Simulation summary

- α-cristobalite germanium dioxide, (0 0 1) surface, 10.8 Å film: r2SCAN electron affinity (EA) 5.65 eV
- orthorhombic AlGaScN3 in Imm2, #44, (0 1 0) surface, 4.4 Å film: HSEsol computed energy gap 2.93 eV